Simulation summary

PBEsol on r2SCAN+rVV10 geometries predicts that Be-substituted rocksalt MgO (1 Be_Mg per 16-f.u. cell) ((001) layer biaxially strained by 0%, R3m space group, pseudocubic a axis no longer than b) (remark: not checked against measurements) has an average Born effective charge of Mg along the a axis of 1.96 e, an average Born dynamical charge of Mg along b of 1.96 e, an average Born effective charge of Mg along the c axis of 1.96 e, an average Born effective charge of Be along the a axis of 2.04 e, an average Born dynamical charge of Be along b of 2.04 e and an average Born effective charge of Be along the c axis of 2.04 e.